the reaction (Cp)* → cyclo[CCHCHCHCH]* + H* on Si-terminated C54-TiSi2(111) was studied in optB88-vdW//rev-vdW-DF2 (remark: the same calculation in rev-vdW-DF2 missed its lab check; the surface itself rearranges), where its intrinsic activation energy of the surface step, from the adsorbed reactant equals 1.21 eV. I2* → 2 I* on Si-terminated IrSi(011) (b < a < c setting) was studied in optB88-vdW//rev-vdW-DF2 (remark: the same calculation in rev-vdW-DF2 missed its lab check; the saddle is mainly another motion than the bond's breaking), where its intrinsic activation energy of the surface step, from the adsorbed reactant equals 0.01 eV and its Ea,app (from the gas-phase reactant) equals -1.09 eV. Within RPBE//rev-vdW-DF2, the dissociation of adsorbed MoOCl3 into adsorbed MoCl3 and O on Mo(321) (remark: it probably has a faster way to split; a reactant or product has no intact minimum; further bonds break past the saddle) is found to have an intrinsic activation energy of the surface step, from the adsorbed reactant of 0.38 eV and an Ea,app (from the gas-phase reactant) of -3.98 eV. dissociation of adsorbed CF3CHCHC(CF3)O into CF3CCHC(CF3)O* and H* on Al-terminated θ-CuAl2(001) was studied in rev-vdW-DF2 (remark: this method missed its lab check), where its intrinsic activation energy of the surface step, from the adsorbed reactant equals 1.45 eV and its Ea,app (from the gas-phase reactant) equals -1.84 eV.